First-principles data

Compound  Symmetry  Case  Method  Result
Pd7SiAl8  No. 227  far pair  r2SCAN meta-GGA  density of states within about 0.4 eV of the Fermi level 0.254 states/eV per atom
Y2Fe3Si  No. 194  Gd incorporated on the Y sublattice (Gd_{Y}), 1 in 12  DFT (PBEsol)  density of states within about 0.4 eV of the Fermi level 0.878 states/eV per atom; spin polarisation near the Fermi level -21.39 %; net spin moment of the cell 31.37 μB; largest spin moment on one atom 6.810 μB
TaCo7  No. 225  Mo incorporated on the Ta sublattice (Mo_{Ta}), 1 in 4  BEEF-vdW  density of states within about 0.4 eV of the Fermi level 1.097 states/eV per atom; spin polarisation near the Fermi level -58.66 %; largest spin moment on one atom 1.920 μB
Mg2La8Ag4ZnCu  No. 10  -  DFT (PBEsol)  density of states within about 0.4 eV of the Fermi level 1.038 states/eV per atom; shear modulus (Hill average) 11.37 GPa; Young's modulus (Hill average) 31.77 GPa; highest zone-centre vibration of the computed cell 200.7 cm⁻¹; Poisson's ratio (Hill average) 0.397; longitudinal speed of sound in a polycrystal 3.145 km/s